Calculated properties

r²SCAN run on K2GeO3 in Cmc21 finished: magnetic moment = 0.00 μB/atom
r2SCAN+rVV10 run on MnTl2Te2 in No. 72 finished: volume = 33.2 Å³/atom
GGA-PBE run on ZnSc2Si2 in No. 127 finished: density = 4.05 g/cm³, energy above competing phases = -4 meV/atom, cohesive energy = 4.37 eV/atom, states at Fermi level = 0.28 per eV per atom
r2SCAN+U run on NiAgF4 in No. 14 finished: formation energy = -1.80 eV/atom
r2SCAN+U run on Mn2OF3 in No. 63 finished: formation energy = -2.64 eV/atom
an optimally tuned hybrid (PBE-based) run on elpasolite caesium silver bismuth bromide finished: tuned share of exact exchange at short range = 42.3 %, spread of the Wannier function that it's tuned on = 1.97 Å²
r²SCAN run on Pt2Y3 in No. 148 finished: density = 8.97 g/cm³, energy above competing phases = 11 meV/atom, cohesive energy = 5.87 eV/atom, states at Fermi level = 1.13 per eV per atom
r2SCAN+rVV10 run on PbSCl in C2/m finished: volume = 27.7 Å³/atom
HSE06 run on OsSbAs in No. 19 finished: theoretical band gap = 1.08 eV
r²SCAN run on CuKF5 in No. 129 finished: volume = 17.3 Å³/atom
r2SCAN+rVV10 run on Rh2AgY3Te4 in No. 122 finished: density = 7.79 g/cm³, cohesive energy = 4.90 eV/atom
GGA-PBE run on BeScB in No. 189 finished: bulk modulus = 136 GPa
GGA-PBE run on IrNb3B3 in No. 12 finished: formation energy = -0.72 eV/atom
r2SCANh run on AlMg2LiSe4 in No. 31 finished: theoretical band gap = 4.16 eV
r2SCAN+rVV10 run on cristobalite-like GeSe2 in I-42d finished: volume = 27.0 Å³/atom
r²SCAN run on PdHoSb in No. 216 finished: volume = 23.3 Å³/atom
optB86b-vdW run on Ba3Lu2O5Cl2 in I4/mmm finished: density = 6.51 g/cm³, energy above competing phases = -37 meV/atom
r²SCAN run on YSi (yttrium monosilicide) in No. 62 finished: volume = 21.7 Å³/atom
r²SCAN run on TiScN2 in No. 166 finished: volume = 10.3 Å³/atom
r2SCAN+U run on CoCuKF6 in No. 129 finished: theoretical least direct gap = 0.99 eV
r2SCAN+U run on LiVO2F2 in P21/c finished: formation energy = -2.73 eV/atom
r²SCAN run on Cr2MnSi6 in Fmmm finished: bulk modulus = 207 GPa
r2SCAN+U run on MnMg2OF4 in No. 58 finished: volume = 11.2 Å³/atom
HSE06 run on CaTlF3 in No. 221 finished: formation energy = -3.12 eV/atom